First-principles data

Task: estimate the RPBE on rescaled r²SCAN geometries result for a freestanding 1.83-nm-thick (100)-oriented thin film of Al<sub>2</sub>Sc (space group Fd-3m) (19-layer slab, both surfaces Al-terminated, T = 300 K, transport along the lower-conductance in-plane <110> direction) (remark: not checked against measurements).
Answer: ballistic conductance per unit width for a Fermi level shift of -0.2 eV 9.46 G₀/nm, ballistic conductance per unit width for a Fermi level shift of -0.1 eV 9.20 G₀/nm, ballistic conductance per unit width for a Fermi level shift of +0.1 eV 8.07 G₀/nm and ballistic conductance per unit width for a Fermi level shift of +0.2 eV 7.90 G₀/nm

Q: What does DD-PBE0 on HSE06 geometries give for an Ir<sub>Zr</sub> center in baddeleyite (O<sub>2</sub>Zr) (charge 0, spin 1/2, about C1 symmetry, nucleus: O with 1 Ir at 1.94 Å and 2 Zr at 2.07 to 2.19 Å, 1.94 Å from the atom with the most spin)?
A: The isotropic hyperfine interaction with the oxygen-17 nucleus is -8.66 MHz, the A<sub>dip</sub>(¹⁷O) (A∥ = A<sub>iso</sub> + 2A_dip) is -15.5 MHz, the ¹⁷O C<sub>Q</sub> is -5.27 MHz and the Voronoi spin population of the atom is 0.090 electrons.

Q: What does HSE06 give for a Sb<sub>In</sub> center in InP (spin state with total moment 0 μB for defect charge +2 and 1 μB for defect charge +1) (remark: such barriers missed their lab check, and real ones can be far lower)?
A: The nonradiative electron capture barrier in the Marcus approximation, charge state +2 before capture is 0.04 eV, the ΔE<sub>b</sub> for hole capture, q = +1 (classical, from potential energy curves along the configuration coordinate) is 0.39 eV and the Marcus barrier for hole capture in charge state +1 is 0.32 eV.

Q: What does optB88-vdW//rev-vdW-DF2 give for the reaction 3 Al(CH3CH(CH2)CH3)3(g) + 2 NiCp(NO)(g) → Ni2Al3(s) + 2 CpH(g) + 9 CH3C(CH2)CH3(g) + 7/2 H2(g) + 2 NO(g) (remark: this method missed its lab check, putting depositions too far uphill)?
A: The ΔE<sub>rxn</sub> (electronic) is 5.34 eV, the Gibbs free energy of reaction at 200 °C and 1 bar partial pressure of each gas is -4.10 eV, the Gibbs free energy of reaction at 300 °C and 1 bar partial pressure of each gas is -5.81 eV and the Gibbs free energy of reaction at 400 °C and 1 bar partial pressure of each gas is -7.51 eV.

Task: estimate the r²SCAN+rVV10 result for perovskite-phase LaLuO<sub>3</sub> (P21/c phase, (111) film, biaxial strain of +2%) (remark: not checked against measurements).
Answer: effective number of neighbours coordinating lutetium 6, Δr<sub>max</sub>(Lu) from the ideal site 0.00 angstrom and Δr<sub>max</sub>(O) from the ideal site 0.73 angstrom

Task: estimate the GGA-PBEsol result for Ag (space group Fm-3m) (tensile loading in the [111] direction, uniaxial stress state).
Answer: tensile Cauchy stress σ at a strain of 1% 1.32 GPa, tensile Cauchy stress σ at a strain of 2.5% 3.25 GPa, tensile Cauchy stress σ at a strain of 5% 6.24 GPa and tensile Cauchy stress σ at a strain of 7.5% 8.79 GPa

Q: What does RPBE//r²SCAN+rVV10 give for the ligand transfer F* + SiCl(CH3)3 → Cl* + SiF(CH3)3, which hands Cl to a top Ga atom (originally bonded to 5 F) on fivefold site of GaF<sub>3</sub>(01-12) (simulation cell with a 2.01 nm² cross-section parallel to the surface) (remark: not checked against measurements; the ligand ends on another atom)?
A: The ΔE (most strongly bound state found → separated products) is 0.40 eV.

Q: What does HSE06 give for Ge on Al's site next to Ge on Al's site in wurtzite AlN (space group P63mc) (charge -1, spin 1/2, about Cs symmetry, nucleus: Al with 4 N at 1.82 to 1.90 Å, 4.42 Å from the atom with the most spin, mean of 2 alike) (remark: this charge is never the stable one; the isotropic part lacks core polarization)?
A: The principal ²⁷Al hyperfine coupling of smallest magnitude is 6.05 MHz, the intermediate-magnitude principal component of A(²⁷Al) is 6.26 MHz and the largest-magnitude principal value of the ²⁷Al hyperfine tensor is 6.70 MHz.

Task: estimate the PBE0-D3(BJ)//ωB97X-D3(BJ) result for an intermediate of the gas-phase reaction Hf(CH3)2Cp2 + HOSiH2OSiH2OH → Hf(OSiH2OSiH2OH)(CH3)2Cp + CpH (singlet, whose only reacting bonds are the old H-O and the new H-C; path: direct proton transfer from the second OH; second reactant: a molecular model of a pair of neighbouring silanols; surface modeled: silica) (remark: not checked against measurements).
Answer: enthalpy change from the free reactants at 298 K -36.4 kJ/mol

Q: What does r²SCAN on HSE06 geometries give for As on Si's site next to Ga on Si's site in α-quartz SiO2 (space group P3221) (charge +1, spin 1/2, about C1 symmetry, nucleus: O with 2 Si at 1.59 to 1.63 Å, 2.55 Å from the atom with the most spin) (remark: HSE06, which gave the structure, may spread the hole too far)?
A: The ¹⁷O C<sub>Q</sub> is -4.49 MHz and the Voronoi spin population of the atom is 0.076 electrons.

Q: What does HSE06 on r²SCAN+rVV10 geometries give for orthorhombic antipolar HfO<sub>2</sub> (space group No. 61, Pbca) containing yttrium on 6.25% and tantalum on 6.25% of its cation sites (ε<sub>xx</sub> = ε<sub>yy</sub> = 0% referred to the polar phase's (001) plane, this phase's own lowest-energy orientation, one SQS realization, Hf<sub>28</sub>Y<sub>2</sub>Ta<sub>2</sub>O<sub>64</sub>) (remark: not checked against measurements)?
A: The HOMO offset relative to the polar Pca2_1 film, with levels aligned at the anions is -0.12 eV and the ΔE<sub>CBM</sub> vs polar Pca21 film (anion alignment) is -0.10 eV.

Task: estimate the HSE06 ΔSCF on r²SCAN geometries result for an O atom (neighbours Ga at 1.88 Å (which has 4 O), In at 2.05 Å (4 O), In at 2.13 Å (5 O)) in a-InGaO (In:Ga = 1:1) (no defects, quench #7) (remark: not checked against measurements; a learned potential made the glass).
Answer: XPS chemical shift ΔE<sub>b</sub> of the O 1s level relative to its mean in the defect-free film 0.55 eV